Simulation summary

r2SCAN run on Li6Ta7N14(3-1-24) in R-3 finished: surface formation energy = 0.91 J/m2
r2SCAN run on HfMnAs2 in P-3m1, (01-12) surface finished: surface formation energy = 1.00 J/m2
r2SCAN+rVV10 run on GaAlS3(0001) in P-3m1 finished: surface formation energy = 0.13 J/m2
r2SCAN run on SrAg2V4O12(100) in P4/nbm finished: surface formation energy = 0.61 J/m2
r2SCAN run on Ti4Ta3GaAlC6(001) in P2/m finished: surface formation energy = 1.12 J/m2
r2SCAN run on GdBi11O12(CO3)(SO3)5(100) in P1 finished: surface formation energy = 0.46 J/m2
r2SCAN+rVV10 run on NdAgCl4 in I41/a, (211) surface finished: surface formation energy = 0.40 J/m2
r2SCAN+U run on pyrochlore lutetium stannate(111) finished: surface formation energy = 1.30 J/m2
r2SCAN run on ordered Mg0.5Hg0.5SiN2(121) in I-4 (remark: may be polar) finished: surface formation energy = 2.24 J/m2
r2SCAN run on CaSi(BO3)2(10-14) in R-3 finished: surface formation energy = 0.76 J/m2
r2SCAN run on Cu18In9Ga8SbO36(10-10) in P-3m1 finished: surface formation energy = 0.58 J/m2
r2SCAN+rVV10 run on RaCaTi2O6(110) in Pm-3m finished: surface formation energy = 1.38 J/m2
r2SCAN run on Mn2Pd6B(111) in Fm-3m finished: surface formation energy = 1.57 J/m2
r2SCAN run on Ba2PdSi(001) in P2_1/m finished: surface formation energy = 0.37 J/m2
r2SCAN run on PdReN2 in P63/mmc, (20-23) surface finished: surface formation energy = 2.52 J/m2
r2SCAN+rVV10 run on AgAu2TaTe4(001) in P-42c finished: surface formation energy = 0.43 J/m2
PBEsol run on Sr3La4Ge13(010) in Cmcm finished: surface formation energy = 0.37 J/m2
r2SCAN run on BiTa8Nb7O40(001) in Cm finished: surface formation energy = 0.80 J/m2
r2SCAN+rVV10 run on ZnGeTe2(01-11) in P3m1 finished: surface formation energy = 0.48 J/m2
r2SCAN run on ordered Hg0.25Zn0.75S(100) in Pmn2_1 finished: surface formation energy = 0.41 J/m2
r2SCAN+rVV10 run on ScMg2BTe(001) in P4/mmm finished: surface formation energy = 0.81 J/m2
r2SCAN run on Al39AsP40(001) in Cm finished: surface formation energy = 1.12 J/m2
r2SCAN run on AgSnSbTe3(01-12) in P3m1 finished: surface formation energy = 0.22 J/m2
r2SCAN+rVV10 run on RbSiF5(011) in P2_12_12_1 (remark: perhaps lowered by a distortion) finished: surface formation energy = 0.29 J/m2
r2SCAN+rVV10 run on BaSrC3(010) in P2_1/m finished: surface formation energy = 0.60 J/m2
r2SCAN run on Ca4TeO7 in P21, (001) surface finished: surface formation energy = 0.96 J/m2
r2SCAN run on Pt5Si3(041) in Pbam finished: surface formation energy = 1.12 J/m2
r2SCAN run on K2Li2CuGaSe4 in Ibam, (001) surface finished: surface formation energy = 0.27 J/m2
r2SCAN+rVV10 run on Ag2Mg7SnTe10 in P2, (001) surface finished: surface formation energy = 0.49 J/m2
r2SCAN+rVV10 run on CsThCuPo3(001) in Pnma finished: surface formation energy = 0.33 J/m2
r2SCAN run on Nb10ZnAl4(123) in I4/m finished: surface formation energy = 1.89 J/m2
r2SCAN run on Bi2TiO5(310) in Cmc2_1 finished: surface formation energy = 0.63 J/m2